Simulation summary

## LaCo2SbAs in P4/nmm
r²SCAN results
Co–As nearest-neighbor distance: 2.37 Å
Co–Sb nearest-neighbor distance: 2.58 Å
La–As nearest-neighbor distance: 3.15 Å

## MgNiCo2O6 in P-1
r2SCAN+U results
Co–O nearest-neighbor distance: 1.79 Å
Ni–O nearest-neighbor distance: 2.03 Å
Mg–O nearest-neighbor distance: 2.05 Å

## KHPO3F in P2_1
r²SCAN results
H–O nearest-neighbor distance: 1.01 Å
P–O nearest-neighbor distance: 1.48 Å
P–F nearest-neighbor distance: 1.58 Å
K–O nearest-neighbor distance: 2.65 Å
K–F nearest-neighbor distance: 2.74 Å

## Hf3Pt12Zn in P4/mmm
r²SCAN results
Hf–Pt nearest-neighbor distance: 2.77 Å
nearest-neighbour Pt–Pt distance: 2.77 Å
Pt–Zn nearest-neighbor distance: 2.77 Å